Simulation summary

formula  symmetry  system  theory  theoretical lowest direct bandgap [eV]
HfSiO4  Cmmm  at 3 GPa  TPSS  2.135